Compound; Symmetry; System; Functional; Remark; Site-projected net spin of p character (PAW sphere) [electrons]
monoclinic zirconium(IV) oxide; P21/c, #14; Mn_{Zr} defect, charge +1, spin 2, about C1 symmetry, nucleus: O with 1 Mn at 2.05 Å and 2 Zr at 2.36 to 2.37 Å, 2.05 Å from the atom with the most spin; HSE06; -; 0.678
hafnium(IV) oxide; Pca21, #29; Sc_{Hf} defect, charge +1, spin 1, about C1 symmetry, nucleus: O with 1 Sc at 2.15 Å and 2 Hf at 2.23 to 2.25 Å, with the most spin, mean of 2 alike; HSE06; "a lower, rearranged state exists; the electron may be partly the host's own"; 0.659